formula, space group, case, method, remark, ratio to the bulk's conductivity (at the same constant relaxation time), share of the ballistic conductance in the better-conducting spin channel [%]
MoP, P-6m2, "free-standing 1.18 nm diameter [0001] nanowire, 24 atoms per repeat, as Mo12P12, 300 K, current along the wire", RPBE on rescaled r2SCAN geometries, not checked against measurements; functionals differ widely on its moments, 0.556, 50